Compound, Space group, Case, Theory, Remark, Result, observed
FePd3Cu3Al, P-4m2, -, r²SCAN+rVV10, -, net spin moment 0.5 μ_B/atom, -
LiCAF (LiCAF), -, -1.5% (0001) biaxial strain, GGA-PBEsol, -, out-of-plane strain ε⊥ for the (0001) orientation 1.493 %, -
BaTaTe3, #194, at a pressure of 4.5 GPa, LDA, -, DOS within ~0.2 eV of EF 0.453 states/eV per atom, -
VSnS2Se2, -, "sheet, εyy = +1.5%, other strain components zero, y in-plane and ⊥ shortest lattice vector", GGA-PBE, -, DOS within ~0.2 eV of EF 0.509 states/eV per atom; spin polarization ratio near the Fermi energy 60.19 %; maximum site-projected spin moment 0.912 Bohr magnetons; strain energy 1.546 meV/atom; uniaxial stress (tension positive) 0.968 N/m, -
Pt2IrNiGe4, #6, at a pressure of 1.5 GPa, GGA-PBE, -, DOS within ~0.2 eV of EF 0.319 states/eV per atom, -
Hf2PtNiGe2, P-4m2, -1% biaxial strain in the (001) plane, GGA-PBE, -, V/N 18 Å³/atom, -
InGaSb2, #8, -2.4% (100) biaxial strain, GGA-PBEsol, -, "strain energy 12.19 meV/atom; average in-plane normal stress (+ tensile, − compressive) -2.631 GPa", -
NiAgCu, #156, -, PW91, -, DOS within ~0.2 eV of EF 0.613 states/eV per atom, -
In3GaSe4, #121, +1% (001) biaxial strain, r²SCAN, -, "strain energy 0.803 meV/atom; average in-plane normal stress (+ tensile, − compressive) 0.508 GPa", -
Hf3ZrO8, Pmm2, +2.4% biaxial strain in the (100) plane, GGA-PBE, -, lattice parameter a 3.531 Å; unit-cell parameter b 7.366 Å; cell parameter along the c axis 5.368 Å; volumetric mass density 8.976 g/cm^3; ⟨dNN⟩ 2.055 Å; minimum first-shell distance around Zr 2.050 Å, -
Ge4Te3Se, #221, -, GGA-PBEsol, -, formation enthalpy -0.1 eV/atom, -
Na2ZnSiO4, C2221, -, PBE+D3, -, formation enthalpy -2.2 eV/atom, -
MgHgS2, P-4m2, -, GW (G₀W₀@PBE), -, calculated direct band gap 2.000 eV, -
BaSrRuTiO6, #129, -, GGA-PBE, -, volumetric mass density 6.177 g/cm^3; ⟨dNN⟩ 2.143 Å; lattice parameter a 5.618 Å; cell parameter along the c axis 8.006 Å, -
ScGaN2, #156, -, HSE, -, calculated band gap 3.5 eV, -
HfMoN2, #187, -, GGA-PBE, -, volumetric mass density 9.873 g/cm^3; ⟨dNN⟩ 2.103 Å; lattice parameter a 3.642 Å; cell parameter along the c axis 4.427 Å; mean distance between the hafnium site and the 4 closest atoms 2.131 Å, -
rock-salt tin telluride, -, +1% (001) biaxial strain, GGA-PBEsol, without LO-TO splitting, highest-frequency Γ mode without LO–TO splitting 26 1/cm, "unstrained SnTe (rock salt, Fm-3m): zone-centre TO phonon 3.2 meV (4 K)"
Cu2ZnHfSe4, #82, +2% uniaxial deformation along [001], GGA-PBEsol, -, hole effective mass (harmonic mean over directions) 0.672 m_e; strain energy 0.995 meV/atom; longitudinal stress in uniaxial tension (+) or compression (−) 0.738 GPa, -
wurtzite aluminum phosphide, #186, -, GGA-PBEsol, -, elastic Debye temperature θD 526.5 K, AlP (F-43m): Debye temperature 687 K (300 K)
2H-InCuO2, #194, at a pressure of 3 GPa, PBE+SOC, doubtful, hole effective mass (harmonic mean over directions) 2.969 m_e, -
indium bismuthide, #194, -, PET-OMat-S (machine-learned potential), -, compression modulus 42 GPa, -
CsCl-type NiGa, -, -, GGA-PBE, -, elastic stiffness coefficient c44 76.54 GPa; Poisson's ratio (Voigt–Reuss–Hill average) 0.380, -
FePtNi6, Pmm2, -, GGA-PBEsol, -, net spin moment 0.9 μ_B/atom, -
CuGaBr4, -, "sheet, +4% in-plane biaxial strain", MACE-MPA-0 (machine-learned potential), -, strain energy 12.65 meV/atom; avg. in-plane σ2D (tension > 0) 1.042 N/m, -